Task: estimate the r2SCAN+rVV10 result for monoclinic C6H10Br2Cl2CuN8 (P21/c).
Answer: formation energy -0.06 eV atom⁻¹